DFT results

1. YAtBr₂ (C2/m): r2SCAN+rVV10 formation energy -1.86 eV/atom